[r2SCAN+rVV10] CoGeNS2 [Pc] (remark: the magnetic order is undecided): magnetization M = 0.0 μB/atom
[r2SCAN meta-GGA] Sc₂Sn [P4/nmm, #129]: magnetization M = 0.0 μB/atom
[r2SCAN meta-GGA] Tb₂FeCoC₂ [P4₂/mcm, #132] (remark: 4f moments left out): magnetization M = 0.0 μB/atom
[r2SCAN meta-GGA] NbRh₃Bi₁₂ [R3̄, #148]: magnetization M = 0.0 μB/atom
[r2SCAN+U] TlFeO(CO₃) [P1̄, #2]: magnetization M = 0.0 μB/atom
[r2SCAN+rVV10] MnNb₇Se₁₄ [P6̄, #174]: magnetization M = 0.0 μB/atom
[r2SCAN meta-GGA] PtCrTe₂ [C2/m, #12] (remark: the magnetic order is undecided): magnetization M = 1.0 μB/atom
[r2SCAN meta-GGA] SiNF [Pca2₁, #29]: magnetization M = 0.0 μB/atom
[r2SCAN meta-GGA] SnSi₆ [Cmmm, #65]: magnetization M = 0.0 μB/atom
[r2SCAN meta-GGA] half-Heusler TaIrGe: magnetization M = 0.0 μB/atom
[r2SCAN+rVV10] Ag3ZrNbS5 [Cm]: magnetization M = 0.0 μB/atom
[r2SCAN meta-GGA] Mg₂Cr₅C₃ [I4/mmm, #139]: magnetization M = 0.0 μB/atom
[r2SCAN+U+rVV10] NiSn2O5 [Pmn21]: magnetization M = 0.0 μB/atom
[r2SCAN+U] PbCuO₂ [Imma, #74]: magnetization M = 0.0 μB/atom
[r2SCAN+D4] Ge₂Sb₂Po₅ [P3̄m1, #164]: magnetization M = 0.0 μB/atom
[r2SCAN meta-GGA] CaMgPb [Pnma, #62]: magnetization M = 0.0 μB/atom
[r2SCAN meta-GGA] Cu₅GaO₄ [P2₁/m, #11]: magnetization M = 0.0 μB/atom
[r2SCAN meta-GGA] Ca₃SnO₄ [P1̄, #2]: magnetization M = 0.0 μB/atom
[r2SCAN meta-GGA] Li₃CoH₆ [C2/m, #12]: magnetization M = 0.0 μB/atom
[r2SCAN meta-GGA] CaRuInGe₂ [P2₁/m, #11]: magnetization M = 0.0 μB/atom
[r2SCAN meta-GGA] NaLi2Mn4N3S [P4mm]: magnetization M = 0.0 μB/atom
[r2SCAN meta-GGA] Bi3OsO7 [P21]: magnetization M = 0.0 μB/atom
[SCAN] B26C [P-42m]: magnetization M = 0.0 μB/atom
[r2SCAN+rVV10] OsSe₆ [C2, #5]: magnetization M = 0.0 μB/atom
[r2SCAN meta-GGA] Li₃AsO₄ [Pmn2₁, #31]: magnetization M = 0.0 μB/atom
[HSE06 hybrid DFT] ScMoO₄F [P4/nmm, #129]: magnetization M = 0.0 μB/atom
[r2SCAN+rVV10] AgTaSb₂Te₆ [P2₁/m, #11] (remark: the magnetic order is undecided): magnetization M = 0.1 μB/atom
[r2SCAN meta-GGA] HfTi₄As₃ [Pnma, #62]: magnetization M = 0.0 μB/atom
[r2SCAN+rVV10] Zn2AlO2(AsO4) [Pmn21]: magnetization M = 0.0 μB/atom
[r2SCAN meta-GGA] NiCu₃ [R3̄m, #166] (remark: the magnetic order is undecided): magnetization M = 0.0 μB/atom
[r2SCAN+rVV10] Mn₄SnTe₂ [I4/mmm, #139]: magnetization M = 0.0 μB/atom
[r2SCAN+U] Ti₂WO₆ [Pmn2₁, #31]: magnetization M = 0.0 μB/atom